Simulation summary

compound & symmetry & system & functional & calculated minimum vertical band gap [eV] \\
\hline
Al2InN3 & Immm & - & RPBE & 2.506 \\
HfSn3O8 & Cmmm & - & HSE06@PBE & 3.707 \\
Ga3P2As & P3m1 & +1.5% shear strain between [11-20] and [0001] & HSE06@PBE & 2.087 \\
LaGeAlTiO6 & F-43m & - & GGA-PBE & 2.623 \\